According to PBEsol, triclinic Pt9Ag2Au4 (P-1) has a mean atomic volume of 16 Å^3/atom.

At the PET-MAD-S 1.6 (machine-learned potential) level, orthorhombic Ra4TeSH4 (Cmmm) shows a mean atomic volume of 28 Å^3/atom.

At the SevenNet-l3i5 (machine-learned potential) level, orthorhombic Zr2Pt3Si4 (Cmce) shows a mean atomic volume of 16 Å^3/atom.

According to PBEsol, monoclinic Ti2Ru5Al3 (P2/m) has a mean atomic volume of 14 Å^3/atom.

At the r²SCAN+SOC level, HfZrZn4 (Immm) shows a mean atomic volume of 17 Å^3/atom.

According to optPBE-vdW, orthorhombic Mg3Au2Zn2 (Cmmm) has a mean atomic volume of 18 Å^3/atom.

According to MACE-MPA-0 (machine-learned potential), monoclinic ZrNbNO3 (P21) has a mean atomic volume of 12 Å^3/atom.

According to PBEsol, PdGaAl (I4mm) has a mean atomic volume of 15 Å^3/atom.

At the PBEsol level, orthorhombic CdAt2 (Fdd2) shows a mean atomic volume of 43 Å^3/atom.

According to PET-OMat-S (machine-learned potential), Ru2Ni3Pt5Pd2 (Imm2) has a mean atomic volume of 14 Å^3/atom.

According to r²SCAN, LaYAu8Ag4 (P4/mmm) has a mean atomic volume of 20 Å^3/atom.

At the PET-MAD-S 1.6 (machine-learned potential) level, tetragonal Sr2Pd (I4/mcm) shows a mean atomic volume of 33 Å^3/atom.

At the r²SCAN level, monoclinic Mg2Zn2Te3Se (Pm) shows a mean atomic volume of 29 Å^3/atom.

According to PET-MAD-S 1.6 (machine-learned potential), trigonal K2AlF6 (P-3m1) has a mean atomic volume of 14 Å^3/atom.

At the PBEsol level, tetragonal NbIr4Al5 (P4/mmm) shows a mean atomic volume of 14 Å^3/atom.

At the r²SCAN+SOC level, cubic Pd2AuZn (Fm-3m) shows a mean atomic volume of 15 Å^3/atom.